Calculated properties

HISS run on N on O's site in amorphous InGaZnO4 of low density (5.24 g/cm³), at an O site originally bonded to Zn at 2.00 Å, In at 2.04 Å, In at 2.05 Å (remark: a learned potential made the glass; not checked against measurements, and a related check on crystals missed; a single hole may be bound too weakly; one site in one model) finished: effective correlation energy U = -0.21 eV
HSE06-D3(BJ)//r2SCAN+rVV10 run on methylated amorphous SiO₂ with 2.8 Si-CH₃/nm² and 1.4 OH/nm² (model of SiOCH), tricarbonyl(trimethylenemethane)ruthenium adsorbed on a full inhibitor layer of (dimethylamino)dimethyl(octyl)silane (bound by SiMe2(nOct)(NMe2) + H* → SiC10H23* + C2H7N; 0.7 per nm²), A = 1.45 nm² per cell (remark: not checked against measurements; one patch of a glass that a learned potential made; the slab may have a lower form) finished: molecular adsorption energy (negative if bound) = -0.58 eV
PBEsol on HSE06 geometries run on monoclinic HfO2 in P21/c, interstitial Hf, charge -1, spin 1/2, about C1 symmetry, nucleus: Hf with 6 O at 2.11 to 2.50 Å and 3 Hf at 2.61 to 2.84 Å, part of the defect and with the most spin (remark: hardly checked against measurements for such a metal; the orbital term is left out, and may be large; the isotropic part lacks core polarization) finished: isotropic ¹⁷⁷Hf hyperfine coupling a = 83.5 MHz, axial ¹⁷⁷Hf hyperfine coupling b (A∥ = a + 2b) = 25.5 MHz
DFT (LDA) run on anatase-phase TiO₂ in which 1 Bi and 1 Ta replace Ti atoms in a cell of 8 formula units, lowest-energy configuration in the search, zero-stress geometry, symmetry P1, a ≤ b along the parent anatase axes, single-domain crystal at constant strain, 0 K (remark: the same calculation in r2SCAN+rVV10 missed its lab check; the cell is polar, so this may be a frozen ferroelectric's response) finished: lowest principal static permittivity = 25.8, middle principal static permittivity = 45.3, highest principal static permittivity = 122
DFT (r2SCAN) run on Si-I, complex of C on a lattice site and Te on a lattice site, charge 0, C3v symmetry, atom: the defect's C, with 3 Si as neighbours finished: single-atom (Einstein) wavenumber (stiffest axis, with all other atoms held) = 714 cm-1, single-atom (Einstein) wavenumber (middle axis, with all other atoms held) = 698 cm-1, single-atom (Einstein) wavenumber (softest axis, with all other atoms held) = 327 cm-1
hybrid DFT (HSE06) run on 3C-SiC, complex of B replacing C and a H interstitial, lowest-energy structure taken separately for each charge (remark: not checked against measurements) finished: transition level above the valence band top at a hydrostatic volume change of -1.5% (+1/0) = 0.024 eV, transition level above the valence band top at a hydrostatic volume change of +1.5% (+1/0) = 0.016 eV
optB88-vdW//rev-vdW-DF2 run on H₂ dissociation (H₂* → 2 H*) on Ru(0001) with 2.5 preadsorbed acac ligands per nm², 1.59 nm² cell, acac: acetylacetonate (remark: the same calculation in rev-vdW-DF2 missed its lab check on clean surfaces' barriers) finished: activation barrier from the adsorbed reactant = 0.03 eV, reverse activation barrier from the separately adsorbed products = 0.73 eV, energy of the transition state relative to the gas-phase reactant = -0.43 eV